Simulation summary

Compound  Space group  System  Theory  Unit cell dimension a [Å]  c-axis length [Å]  Average nearest-neighbor distance at the 12-coordinate dopant site [Å]  ΔV/V (per-atom volumes) [%]
tetragonal ScCuGa2  P4/mmm  Lu on the Sc site (Lu(Sc)), 1 of 8 replaced  r2SCAN  4.004  4.000  2.863  0.955